Rb4TeSe in P4/mmm by SevenNet-0 (machine-learned potential) → G_VRH 4.94 GPa, Young's modulus (Voigt–Reuss–Hill average) 13.07 GPa, elastic stiffness constant C11 18.27 GPa, elastic stiffness constant C12 9.20 GPa, elastic stiffness constant C13 8.40 GPa, elastic stiffness constant C33 22.24 GPa
antifluorite Na2O by PET-OMAD-S (machine-learned potential) → G_VRH 29.85 GPa, Young's modulus (Voigt–Reuss–Hill average) 74.45 GPa, elastic stiffness constant C11 105.7 GPa, elastic stiffness constant C12 20.82 GPa, elastic stiffness constant C44 23.51 GPa, Hill-averaged Poisson ratio 0.247
Mg5SrTe6 in C2/m, #12 by MACE-MPA-0 (machine-learned potential) → G_VRH 23.15 GPa, Young's modulus (Voigt–Reuss–Hill average) 58.72 GPa, Hill-averaged Poisson ratio 0.268, v_L (polycrystal) 3.933 km s⁻¹, v_t (polycrystal) 2.214 km s⁻¹, Debye temperature from elastic constants 239.9 K
ordered CdS0.25Te0.75 in I-42m, #121 by PET-MAD-S 1.6 (machine-learned potential) → G_VRH 13.68 GPa, Young's modulus (Voigt–Reuss–Hill average) 37.00 GPa, elastic stiffness constant C11 52.69 GPa, elastic stiffness constant C12 36.45 GPa, elastic stiffness constant C13 36.65 GPa, elastic stiffness constant C33 51.97 GPa
ordered NaCd0.5Zn1.5Al0.5Ga0.5O4 in P1, #1 by r2SCAN → G_VRH 37.19 GPa, Young's modulus (Voigt–Reuss–Hill average) 100.6 GPa, Hill-averaged Poisson ratio 0.352, v_L (polycrystal) 5.856 km s⁻¹, v_t (polycrystal) 2.799 km s⁻¹
InTl2KBr4 in P2/m, #10 by PBEsol → G_VRH 7.21 GPa, Young's modulus (Voigt–Reuss–Hill average) 19.26 GPa, Hill-averaged Poisson ratio 0.335, v_L (polycrystal) 2.358 km s⁻¹, v_t (polycrystal) 1.174 km s⁻¹
ZnLiCsF6 in P312, #149 by PET-MAD-S 1.6 (machine-learned potential) → G_VRH 10.06 GPa, Young's modulus (Voigt–Reuss–Hill average) 26.27 GPa, elastic stiffness constant C11 39.22 GPa, elastic stiffness constant C12 18.31 GPa, elastic stiffness constant C13 13.64 GPa, elastic stiffness constant C33 33.91 GPa
NiCuCo2Zr8 in P422, #89 by PET-OMat-S (machine-learned potential) → G_VRH 17.65 GPa, Young's modulus (Voigt–Reuss–Hill average) 50.10 GPa, elastic stiffness constant C11 134.5 GPa, elastic stiffness constant C12 120.0 GPa, elastic stiffness constant C13 75.60 GPa, elastic stiffness constant C33 133.9 GPa
BiPdBaO6 in P312, #149 by MACE-MPA-0 (machine-learned potential) → G_VRH 25.65 GPa, Young's modulus (Voigt–Reuss–Hill average) 68.97 GPa, elastic stiffness constant C11 143.3 GPa, elastic stiffness constant C12 80.24 GPa, elastic stiffness constant C13 41.40 GPa, elastic stiffness constant C33 88.83 GPa
In5B2Sb7 in I-4m2 by PET-OMat-S (machine-learned potential) → G_VRH 21.52 GPa, Young's modulus (Voigt–Reuss–Hill average) 56.02 GPa, elastic stiffness constant C11 74.23 GPa, elastic stiffness constant C12 27.95 GPa, elastic stiffness constant C13 36.29 GPa, elastic stiffness constant C33 74.20 GPa
Sr2MgZn in R3m by PET-OMat-S (machine-learned potential) → G_VRH 8.86 GPa, Young's modulus (Voigt–Reuss–Hill average) 22.57 GPa, elastic stiffness constant C11 31.65 GPa, elastic stiffness constant C12 12.94 GPa, elastic stiffness constant C13 10.37 GPa, elastic stiffness constant C33 22.06 GPa
MoWTaTi in Pmmm, #47 by EAM (force field) → G_VRH 93.61 GPa, Young's modulus (Voigt–Reuss–Hill average) 245.2 GPa, Hill-averaged Poisson ratio 0.309, v_L (polycrystal) 5.166 km s⁻¹, v_t (polycrystal) 2.713 km s⁻¹, Debye temperature from elastic constants 354.1 K
Ga2In2NAs3 in Cm, #8 by PBEsol → G_VRH 35.12 GPa, Young's modulus (Voigt–Reuss–Hill average) 90.81 GPa, highest zone-center phonon frequency of the computed cell 552.4 1/cm, mixing energy relative to Ga4NAs3 and In4NAs3 in the Cm structure -18.84 meV per atom, Hill-averaged Poisson ratio 0.293, empirical Vickers hardness estimate 5.303 GPa
ZnNiRuZr in F-43m, #216 by MACE-MPA-0 (machine-learned potential) → G_VRH 44.98 GPa, Young's modulus (Voigt–Reuss–Hill average) 123.5 GPa, elastic stiffness constant C11 187.8 GPa, elastic stiffness constant C12 148.4 GPa, elastic stiffness constant C44 77.39 GPa, Hill-averaged Poisson ratio 0.373
InGa2Sb3 in I-4m2 by PBEsol → G_VRH 25.87 GPa, Young's modulus (Voigt–Reuss–Hill average) 65.82 GPa, elastic stiffness constant C11 86.08 GPa, elastic stiffness constant C12 21.90 GPa, elastic stiffness constant C13 36.12 GPa, elastic stiffness constant C33 73.19 GPa
AuYSi in P-6m2, #187 by SevenNet-l3i5 (machine-learned potential) → G_VRH 33.40 GPa, Young's modulus (Voigt–Reuss–Hill average) 88.88 GPa, elastic stiffness constant C11 176.3 GPa, elastic stiffness constant C12 95.82 GPa, elastic stiffness constant C13 71.18 GPa, elastic stiffness constant C33 74.73 GPa
Ti3TaCN3 in P4mm, #99 by PET-OMat-S (machine-learned potential) → G_VRH 163.2 GPa, Young's modulus (Voigt–Reuss–Hill average) 408.6 GPa, elastic stiffness constant C11 490.8 GPa, elastic stiffness constant C12 207.2 GPa, elastic stiffness constant C13 134.5 GPa, elastic stiffness constant C33 532.2 GPa
w-BN by r2SCAN → G_VRH 403.6 GPa, Young's modulus (Voigt–Reuss–Hill average) 901.2 GPa, highest zone-center phonon frequency of the computed cell 1163 1/cm, Hill-averaged Poisson ratio 0.117, v_L (polycrystal) 16.34 km s⁻¹, v_t (polycrystal) 10.76 km s⁻¹ [lab value: longitudinal speed of sound = 16000 m/s (wurtzite, orientational average, inelastic X-ray scattering), transverse speed of sound = 11450 m/s, or 11.45 km/s (wurtzite, orientational average, inelastic X-ray scattering); BN (cubic, F-43m): shear modulus = 409 GPa, Poisson's ratio = 0.15; BN (hexagonal, P63/mmc): Young's modulus = 33.8 GPa (ceramic, 298 K, hot-pressed, perpendicular to pressing direction)]
SnSb4Se7 in P-3m1, #164 by rVV10 → G_VRH 23.86 GPa, Young's modulus (Voigt–Reuss–Hill average) 59.85 GPa, elastic stiffness constant C11 85.26 GPa, elastic stiffness constant C12 24.87 GPa, elastic stiffness constant C13 26.51 GPa, elastic stiffness constant C33 49.95 GPa
BaMoBiO6 in P312 by SevenNet-l3i5 (machine-learned potential) → G_VRH 23.36 GPa, Young's modulus (Voigt–Reuss–Hill average) 62.70 GPa, elastic stiffness constant C11 143.0 GPa, elastic stiffness constant C12 96.35 GPa, elastic stiffness constant C13 37.12 GPa, elastic stiffness constant C33 61.35 GPa
Cd2Ag2Sr3P4 in P-3m1, #164 by PBEsol → G_VRH 38.42 GPa, Young's modulus (Voigt–Reuss–Hill average) 95.63 GPa, elastic stiffness constant C11 135.4 GPa, elastic stiffness constant C12 46.38 GPa, elastic stiffness constant C13 32.23 GPa, elastic stiffness constant C33 86.81 GPa
ordered Sn0.25Ge0.5Si0.25O2 in Immm, #71 by PET-OMAD-S (machine-learned potential) → G_VRH 114.9 GPa, Young's modulus (Voigt–Reuss–Hill average) 293.3 GPa, Hill-averaged Poisson ratio 0.277, v_L (polycrystal) 7.888 km s⁻¹, v_t (polycrystal) 4.384 km s⁻¹, Debye temperature from elastic constants 681.1 K
ordered In0.2Al0.8P in Imm2, #44 by PET-OMat-S (machine-learned potential) → G_VRH 43.44 GPa, Young's modulus (Voigt–Reuss–Hill average) 109.8 GPa, Hill-averaged Poisson ratio 0.264, empirical Vickers hardness estimate 6.560 GPa, v_L (polycrystal) 6.867 km s⁻¹, v_t (polycrystal) 3.890 km s⁻¹
ordered Mg0.5Zn0.5O in I41/amd, #141 by PBEsol → G_VRH 94.21 GPa, Young's modulus (Voigt–Reuss–Hill average) 239.4 GPa, elastic stiffness constant C11 275.6 GPa, elastic stiffness constant C12 119.4 GPa, elastic stiffness constant C13 128.0 GPa
Cd3PbSe3S in Cm, #8 by PBEsol → G_VRH 6.09 GPa, Young's modulus (Voigt–Reuss–Hill average) 17.42 GPa, highest zone-center phonon frequency of the computed cell 272.4 1/cm, mixing energy relative to PbCd3Se4 and PbCd3S4 in the I-42m structure -0.895 meV per atom, Hill-averaged Poisson ratio 0.430, v_L (polycrystal) 2.936 km s⁻¹
ordered Cd0.75Mg0.25Se0.75Te0.25 in P3m1, #156 by PET-MAD-S 1.6 (machine-learned potential) → G_VRH 13.05 GPa, Young's modulus (Voigt–Reuss–Hill average) 35.62 GPa, elastic stiffness constant C11 63.82 GPa, elastic stiffness constant C12 35.29 GPa, elastic stiffness constant C13 30.91 GPa, elastic stiffness constant C33 72.48 GPa
ordered Ba0.5Sr0.5InO3 in Fm-3m, #225 by MACE-MPA-0 (machine-learned potential) → G_VRH 40.62 GPa, Young's modulus (Voigt–Reuss–Hill average) 108.4 GPa, highest zone-center phonon frequency of the computed cell 654.7 1/cm, Hill-averaged Poisson ratio 0.335, v_L (polycrystal) 5.242 km s⁻¹, v_t (polycrystal) 2.612 km s⁻¹
MoSi2-type Al2Fe in I4/mmm, #139 by r2SCAN → G_VRH 132.7 GPa, Young's modulus (Voigt–Reuss–Hill average) 313.9 GPa, elastic stiffness constant C11 306.2 GPa, elastic stiffness constant C12 90.38 GPa, elastic stiffness constant C13 114.1 GPa, elastic stiffness constant C33 239.0 GPa
MgCdZn2S4 in R3m by SevenNet-l3i5 (machine-learned potential) → G_VRH 21.15 GPa, Young's modulus (Voigt–Reuss–Hill average) 56.91 GPa, elastic stiffness constant C11 90.97 GPa, elastic stiffness constant C12 47.55 GPa, elastic stiffness constant C13 42.14 GPa, elastic stiffness constant C33 106.4 GPa
SnAlZr4 in I422, #97 by PET-OMat-S (machine-learned potential) → G_VRH 59.84 GPa, Young's modulus (Voigt–Reuss–Hill average) 150.1 GPa, elastic stiffness constant C11 161.5 GPa, elastic stiffness constant C12 66.33 GPa, elastic stiffness constant C13 70.09 GPa, elastic stiffness constant C33 179.7 GPa
SrLi2Br4 in C2/m, #12 by PET-OMAD-S (machine-learned potential) → G_VRH 6.04 GPa, Young's modulus (Voigt–Reuss–Hill average) 15.52 GPa, Hill-averaged Poisson ratio 0.285, v_L (polycrystal) 2.448 km s⁻¹, v_t (polycrystal) 1.342 km s⁻¹, Debye temperature from elastic constants 143.7 K
ZrHfN2O in I4mm, #107 by PBEsol → G_VRH 40.78 GPa, Young's modulus (Voigt–Reuss–Hill average) 112.9 GPa, elastic stiffness constant C11 198.6 GPa, elastic stiffness constant C12 137.4 GPa, elastic stiffness constant C13 130.7 GPa